Simulation summary

Within optB88-vdW, YSc2InN4 in I-4m2 (+1.5% biaxial strain in the (001) plane, other dimensions held) is found to have an elastic strain energy of 7.127 meV per atom and a direction-averaged in-plane stress σ_ip (positive for tension) of 5.701 GPa.

Within MACE-MPA-0+D3(BJ) (machine-learned potential), TaNb2P3 in No. 8 (-4.5% [010] uniaxial strain) is found to have an elastic strain energy of 33.34 meV per atom and a uniaxial tensile stress (negative in compression) of -15.51 GPa.

FeCo2Ni in No. 12 (+3% [010] uniaxial strain, lateral dimensions fixed) was studied in EAM (force field), where its elastic strain energy equals 7.848 meV per atom and its uniaxial tensile stress (negative in compression) equals 7.034 GPa.

Within PET-OMat-S (machine-learned potential), CoPt2Ni in Cmmm (+2% biaxial strain in the (010) plane) is found to have an elastic strain energy of 8.665 meV per atom and a direction-averaged in-plane stress σ_ip (positive for tension) of 4.926 GPa.

FeCo5Pt6 in No. 65 (ε_biax = +3% in the (001) plane) was studied in EAM (force field), where its elastic strain energy equals 22.41 meV per atom and its direction-averaged in-plane stress σ_ip (positive for tension) equals 9.353 GPa.

GaP in No. 166 (ε_biax = -0.8% in the (10-10) plane) was studied in GFN1-xTB (tight binding), where its elastic strain energy equals 1.207 meV per atom and its direction-averaged in-plane stress σ_ip (positive for tension) equals -1.047 GPa.

LiLaBi2O7 in No. 119 (applied [100]–[001] shear of +5.4%) was studied in DFT (LDA), where its elastic strain energy equals 2.626 meV per atom and its shear stress τ equals 1.115 GPa.

Within GFN1-xTB (tight binding), MnP-type NiSi in Pnma (+1.6% biaxial strain in the (001) plane) (remark: doubtful: it relaxed to a cell whose proportions differ from the given one's by over 8%) is found to have an elastic strain energy of 2.691 meV per atom and a direction-averaged in-plane stress σ_ip (positive for tension) of 1.909 GPa.

NaNbO3 in No. 161 (-0.75% [0001] uniaxial strain) was studied in vdW-DF2, where its elastic strain energy equals 1.011 meV per atom and its uniaxial tensile stress (negative in compression) equals -1.044 GPa.

WTi3Si4 in No. 25 (-1.5% [001] uniaxial strain) was studied in PET-MAD-S 1.6 (machine-learned potential), where its elastic strain energy equals 1.196 meV per atom and its uniaxial tensile stress (negative in compression) equals -1.265 GPa.

Mo3Mn3Pt2 in No. 187 (+1.6% [1-100] uniaxial strain) was studied in PET-MAD-S 1.6 (machine-learned potential), where its elastic strain energy equals 2.208 meV per atom and its uniaxial tensile stress (negative in compression) equals 3.210 GPa.

Within PET-OMat-S (machine-learned potential), In3Ga2Al2As7 in No. 160 (ε_biax = -1% in the (0001) plane) is found to have an elastic strain energy of 2.038 meV per atom and a direction-averaged in-plane stress σ_ip (positive for tension) of -1.256 GPa.

Within SevenNet-0 (machine-learned potential), Cu2NiPbS4 in No. 82 (+1.6% [001] uniaxial strain) is found to have an elastic strain energy of 0.265 meV per atom and a uniaxial tensile stress (negative in compression) of 0.268 GPa.

Within DFT (LDA), CuAu-I ordered InGaAs2 in P-4m2 (-0.8% biaxial strain in the (001) plane) is found to have an elastic strain energy of 0.930 meV per atom and a direction-averaged in-plane stress σ_ip (positive for tension) of -0.786 GPa.

Sr2HfTiO6 in I4/m (-1.5% biaxial strain in the (001) plane) was studied in SevenNet-l3i5+D3(BJ) (machine-learned potential), where its elastic strain energy equals 5.389 meV per atom and its direction-averaged in-plane stress σ_ip (positive for tension) equals -4.496 GPa.

Sr3HfTi2O9 in P4/mmm (+1.6% biaxial strain in the (110) plane) was studied in MACE-MPA-0+D3(BJ) (machine-learned potential), where its elastic strain energy equals 6.896 meV per atom and its direction-averaged in-plane stress σ_ip (positive for tension) equals 5.283 GPa.

Within PBE+D3(BJ), O1-NiO2 in No. 164 (ε_biax = +1% in the (0001) plane) is found to have an elastic strain energy of 2.238 meV per atom and a direction-averaged in-plane stress σ_ip (positive for tension) of 3.736 GPa.

Within MACE-MPA-0 (machine-learned potential), C40 NbSi2 in P6422 (-3.6% biaxial strain in the (0001) plane, other dimensions held) is found to have an elastic strain energy of 63.46 meV per atom and a direction-averaged in-plane stress σ_ip (positive for tension) of -21.20 GPa.

Within PET-OMat-S (machine-learned potential), Al3P2As in No. 44 (-2.25% [001] uniaxial strain) is found to have an elastic strain energy of 2.618 meV per atom and a uniaxial tensile stress (negative in compression) of -1.682 GPa.

CaSO4 in No. 216 (+2% [111] uniaxial strain) was studied in PBEsol+D3(BJ), where its elastic strain energy equals 0.568 meV per atom and its uniaxial tensile stress (negative in compression) equals 0.374 GPa.

MgCd3Zn4O8 in P3m1 (+1% biaxial strain in the (0001) plane) was studied in MACE-MPA-0 (machine-learned potential), where its elastic strain energy equals 1.309 meV per atom and its direction-averaged in-plane stress σ_ip (positive for tension) equals 1.480 GPa.

Sn3Si7 in No. 119 (+0.75% [001] uniaxial strain) was studied in GFN1-xTB (tight binding), where its elastic strain energy equals 0.339 meV per atom and its uniaxial tensile stress (negative in compression) equals 0.471 GPa.

Within CHGNet 0.3.0 (machine-learned potential), Mn3Co3Sn2 in Amm2 (-2% biaxial strain in the (001) plane) is found to have an elastic strain energy of 3.362 meV per atom and a direction-averaged in-plane stress σ_ip (positive for tension) of -1.804 GPa.

Zr5CN4 in No. 12 (ε_biax = -0.8% in the (100) plane) was studied in PET-OMat-S (machine-learned potential), where its elastic strain energy equals 2.154 meV per atom and its direction-averaged in-plane stress σ_ip (positive for tension) equals -3.583 GPa.

RbOs2O6 β-pyrochlore (-1.5% [001] uniaxial strain) was studied in PET-MAD-S 1.6 (machine-learned potential), where its elastic strain energy equals 1.684 meV per atom and its uniaxial tensile stress (negative in compression) equals -2.560 GPa.

SiO2 in No. 152 (ε_biax = +2.4% in the (0001) plane) was studied in DFT (r2SCAN), where its elastic strain energy equals 3.939 meV per atom and its direction-averaged in-plane stress σ_ip (positive for tension) equals 1.943 GPa.

Within DFT (PBEsol), GaAlNP in No. 25 (ε_biax = +2% in the (001) plane) is found to have an elastic strain energy of 6.084 meV per atom and a direction-averaged in-plane stress σ_ip (positive for tension) of 3.251 GPa.

Fe2CoPtNi8 in No. 38 (-1.2% [001] uniaxial strain) was studied in PET-OMat-S (machine-learned potential), where its elastic strain energy equals 1.286 meV per atom and its uniaxial tensile stress (negative in compression) equals -3.103 GPa.

Within DFT (LDA), CuZn2GaS4 in I-42m (+1.5% uniaxial strain along [001]) is found to have an elastic strain energy of 0.876 meV per atom and a uniaxial tensile stress (negative in compression) of 1.039 GPa.

theta-Al2O3 (ε_biax = +0.8% in the (001) plane) was studied in rigid-ion Morse (force field), where its elastic strain energy equals 1.228 meV per atom and its direction-averaged in-plane stress σ_ip (positive for tension) equals 2.769 GPa.

Within PET-MAD-S 1.6 (machine-learned potential), TiAl in No. 129 (+1% [110] uniaxial strain) (remark: doubtful: it relaxed to a cell whose proportions differ from the given one's by over 8%) is found to have an elastic strain energy of 0.570 meV per atom and a uniaxial tensile stress (negative in compression) of 0.889 GPa.

Within PET-MAD-S 1.6 (machine-learned potential), Cu7Al in No. 166 (ε_biax = -0.8% in the (11-20) plane) is found to have an elastic strain energy of 1.226 meV per atom and a direction-averaged in-plane stress σ_ip (positive for tension) of -2.072 GPa.